crystal; symmetry; method; mean linear thermal expansion at 300 K in the full quasi-harmonic approximation by r2SCAN+U [10⁻⁶/K]; share of the positive part of the expansion at 300 K that modes with a negative Grüneisen parameter cancel, by r2SCAN+U [%]
CaMn2O3; P-3m1; r2SCAN+U; 13.4; 0.00
VO; Pmmn; r2SCAN+U; 8.6; 0.00
Sm7Mo7O30; R-3; r2SCAN+U; 7.5; 0.00
BaSrTh2V4O12; Pm; r2SCAN+U; 6.9; 0.00